Computed values

According to revTPSS, Mo2Nb3Pd [P4/mmm] (remark: doubtful: it includes the strain energy of another functional's geometry) has a heat of formation of -0.13 eV per atom.